DFT results

We ran WC on YPtAs (P-6m2) and found that its calculated band gap is 0.00 eV. When NaCl-type BaO (uniaxial [001] strain of +1.6%) is calculated with SevenNet-0 (machine-learned potential), the energy relative to the unstrained cell is 1.350 meV/atom and the uniaxial stress, positive in tension is 1.198 GPa.